Calculated properties

ωB97X-D3(BJ) run on gaseous LaCl3(NMe3)⁻, doublet, anion of: trichloro(trimethylamine)lanthanum finished: highest Hirshfeld spin population on one Cl atom = 0.02, Hirshfeld spin population on the trimethylamine ligand = 0.13